Computed values

| compound | space group | system | theory | work function Φ [eV] |
|---|---|---|---|---|
| Ga₂Zn₂Ag₇ | Imm2, No. 44 | (0 1 0) surface plane, 17.6 Å thick film | vdW-DF2 | 4.59 |
| GaPtBa | P4/nmm, No. 129 | (1 0 0) surface plane, 11.6 Å thick film | hybrid DFT (HSE06) | 2.73 |
| Ni₃Nb | P6₃/mmc, No. 194 | (101̄0) surface plane, 8.8 Å thick film | hybrid DFT (HSE06) | 4.48 |
| HgGeSb₂ | I4̄2d, No. 122 | (1 1 0) surface plane, 6.7 Å thick film | DFT (r2SCAN) | 4.83 |